Within r²SCAN, an O atom (bonded to 1 In and 2 Ga; 3.73 Å from the defect) at interstitial H (charge -1; as a hydroxyl; nearest metals Ga at 2.5 Å, Ga at 2.6 Å, Ga at 2.8 Å, Ga at 3.0 Å and Ga at 3.2 Å) in amorphous indium gallium oxide with an atomic In:Ga ratio of 1:5 (remark: such values missed their lab check; a learned potential made the glass; metals trap two of the electrons, and in HSE06 such forms are almost never as stable as charge +1; includes a lasting rearrangement of the glass) is found to have a C_Q (e²qQ/h) of ¹⁷O of 4.75 MHz and an asymmetry parameter η of the electric field gradient tensor of 0.58.

Within LAK on r2SCAN geometries, an O atom (bonded to 1 In and 2 Ga at 1.82 to 2.07 Å) in amorphous indium gallium oxide with an atomic In:Ga ratio of 1:2 (pristine, quenched model 6) (remark: such values missed their lab check; a learned potential made the glass) is found to have a C_Q (e²qQ/h) of ¹⁷O of 4.69 MHz.

Within HSE06 on r2SCAN geometries, an O atom (of a hydroxyl; neighbours In at 2.21 Å (which has 6 O), In at 2.22 Å (5 O), In at 2.55 Å (4 O); H at 0.969 Å; 0.97 Å from the defect) at interstitial H (charge -1; as a hydroxyl; nearest metals In at 2.6 Å, Ga at 2.6 Å, In at 2.6 Å, In at 2.6 Å and Ga at 2.9 Å) in amorphous oxide with a metal composition of In:Ga:Zn = 3:2:1 (remark: such values missed their lab check; a learned potential made the glass; it may ionize in a larger cell; metals trap two of the electrons, and in HSE06 such forms are almost never as stable as charge +1) is found to have a C_Q (e²qQ/h) of ¹⁷O of -6.65 MHz and an asymmetry parameter η of the electric field gradient tensor of 0.15.

Within LAK on r2SCAN geometries, an O atom (bonded to 2 In and 1 Ga at 1.83 to 2.15 Å) (the higher in coupling of 2 such) in amorphous oxide with a metal composition of In:Ga:Zn = 2:1:2 (pristine, quenched model 7) (remark: such values missed their lab check; a learned potential made the glass) is found to have a C_Q (e²qQ/h) of ¹⁷O of 5.24 MHz.

Within r²SCAN, an O atom (bonded to 4 In; 2.78 Å from the defect) at an O vacancy with one H 2.1 Å away (charge -1; as H on metal; the missing O was bonded to 1 In and 3 Zn; the metals nearest to the vacant site are Zn at 1.6 Å, Zn at 1.9 Å, In at 2.0 Å, Zn at 2.7 Å and Zn at 3.3 Å) in amorphous oxide with a metal composition of In:Ga:Zn = 3:1:1 (remark: such values missed their lab check; a learned potential made the glass; it may ionize in a larger cell; metals trap two of the electrons, and in HSE06 such forms are almost never as stable as charge +1) is found to have a C_Q (e²qQ/h) of ¹⁷O of -2.97 MHz and an asymmetry parameter η of the electric field gradient tensor of 0.89.

An O atom (bonded to 1 In and 3 Zn; 3.38 Å from the defect) at an O vacancy (charge +2; the missing O was bonded to 1 In and 2 Zn; nearest metals Zn at 2.0 Å, In at 2.1 Å, Zn at 2.4 Å, Zn at 3.4 Å and Zn at 3.4 Å) in amorphous indium zinc oxide with an atomic In:Zn ratio of 1:1 was studied in r²SCAN (remark: such values missed their lab check; a learned potential made the glass; includes a lasting rearrangement of the glass; the sign means little, as η is near 1), where its C_Q (e²qQ/h) of ¹⁷O equals 1.68 MHz and its asymmetry parameter η of the electric field gradient tensor equals 0.95.

Within r2SCAN with semicore states, an O atom (bonded to 1 In and 2 Ga at 1.88 to 2.17 Å) in amorphous oxide with a metal composition of In:Ga:Zn = 2:1:3 (pristine, quenched model 6) (remark: such values missed their lab check; a learned potential made the glass) is found to have a C_Q (e²qQ/h) of ¹⁷O of 4.81 MHz.

Within HSE06 on r2SCAN geometries, an O atom (bonded to 4 In; 2.83 Å from the defect) at an O vacancy with one H 2.6 Å away (charge -1; as H on metal; the missing O was bonded to 2 In and 1 Ga; the metals nearest to the vacant site are Ga at 1.6 Å, In at 1.9 Å, In at 2.0 Å, Ga at 3.6 Å and In at 3.7 Å) in amorphous indium gallium oxide with an atomic In:Ga ratio of 1:1 (remark: such values missed their lab check; a learned potential made the glass; metals trap two of the electrons, and in HSE06 such forms are almost never as stable as charge +1) is found to have a C_Q (e²qQ/h) of ¹⁷O of 2.87 MHz.

Within LAK on r2SCAN geometries, an O atom (bonded to 1 In, 1 Ga and 1 Zn; 2.32 Å from the defect) at an O vacancy holding one H (charge -1; as H on metal; the missing O was bonded to 1 In, 1 Ga and 1 Zn; nearest metals Zn at 1.7 Å, In at 1.9 Å, Ga at 2.3 Å, Ga at 2.6 Å and Ga at 3.1 Å) in amorphous InGaZnO4 (remark: such values missed their lab check; a learned potential made the glass; it may ionize in a larger cell; metals trap two of the electrons, and in HSE06 such forms are almost never as stable as charge +1) is found to have a C_Q (e²qQ/h) of ¹⁷O of 5.18 MHz.

An O atom (bonded to 1 In, 1 Ga and 2 Zn; to 1 Ga and 2 Zn without the defect; 3.08 Å from the defect) at an O vacancy (charge 0; the missing O was bonded to 1 In, 1 Ga and 1 Zn; nearest metals In at 1.3 Å, Ga at 1.7 Å, Zn at 3.2 Å, In at 3.4 Å and Zn at 3.5 Å) in amorphous oxide with a metal composition of In:Ga:Zn = 1:2:1 was studied in HSE06 on r2SCAN geometries (remark: such values missed their lab check; a learned potential made the glass; includes a lasting rearrangement of the glass; the sign means little, as η is near 1), where its C_Q (e²qQ/h) of ¹⁷O equals 4.39 MHz.

Within LAK on r2SCAN geometries, an O atom (bonded to 4 In at 2.08 to 2.19 Å) in amorphous indium zinc oxide with an atomic In:Zn ratio of 2:1 (pristine, quenched model 8) (remark: such values missed their lab check; a learned potential made the glass) is found to have a C_Q (e²qQ/h) of ¹⁷O of -2.29 MHz.

An O atom (bonded to 2 In and 2 Ga; 3.94 Å from the defect) at interstitial H (charge +1; as a hydroxyl; nearest metals In at 2.3 Å, Ga at 2.4 Å, Ga at 2.7 Å, In at 3.0 Å and In at 3.2 Å) in amorphous indium gallium oxide with an atomic In:Ga ratio of 2:1 was studied in HSE06 on r2SCAN geometries (remark: such values missed their lab check; a learned potential made the glass), where its C_Q (e²qQ/h) of ¹⁷O equals 4.63 MHz.

Within HSE06 on r2SCAN geometries, an O atom (bonded to 2 Ga; to 3 Ga without the defect; 2.43 Å from the defect) at an O vacancy (charge 0; the missing O was bonded to 3 Ga; nearest metals Ga at 1.5 Å, Ga at 1.5 Å, Ga at 2.4 Å, Ga at 2.9 Å and Ga at 3.3 Å) in amorphous gallium zinc oxide with an atomic Ga:Zn ratio of 5:1 (remark: such values missed their lab check; a learned potential made the glass; the sign means little, as η is near 1) is found to have a C_Q (e²qQ/h) of ¹⁷O of 5.17 MHz.

Within LAK on r2SCAN geometries, an O atom (bonded to 3 In and 1 Zn; 3.16 Å from the defect) at an O vacancy (charge +2; the missing O was bonded to 2 In and 2 Zn; nearest metals Zn at 2.1 Å, Zn at 2.3 Å, In at 2.4 Å, In at 2.4 Å and Zn at 2.8 Å) in amorphous indium zinc oxide with an atomic In:Zn ratio of 1:2 (remark: such values missed their lab check; a learned potential made the glass; includes a lasting rearrangement of the glass) is found to have a C_Q (e²qQ/h) of ¹⁷O of -2.97 MHz.

Within LAK on r2SCAN geometries, an O atom (bonded to 4 In; 3.55 Å from the defect) at interstitial H (charge +1; as a hydroxyl; nearest metals Ga at 2.4 Å, In at 2.6 Å, Zn at 2.9 Å, In at 3.1 Å and In at 3.2 Å) in amorphous oxide with a metal composition of In:Ga:Zn = 5:1:6 (remark: such values missed their lab check; a learned potential made the glass) is found to have a C_Q (e²qQ/h) of ¹⁷O of 3.00 MHz.

An O atom (bonded to 2 In and 1 Ga; 3.84 Å from the defect) at an O vacancy holding one H (charge -1; as H on metal; the missing O was bonded to 4 In; nearest metals In at 2.0 Å, In at 2.4 Å, Zn at 2.6 Å, In at 2.8 Å and In at 2.8 Å) in amorphous oxide with a metal composition of In:Ga:Zn = 10:1:1 was studied in LAK on r2SCAN geometries (remark: such values missed their lab check; a learned potential made the glass; it may ionize in a larger cell; metals trap two of the electrons, and in HSE06 such forms are almost never as stable as charge +1; includes a lasting rearrangement of the glass), where its C_Q (e²qQ/h) of ¹⁷O equals 4.91 MHz.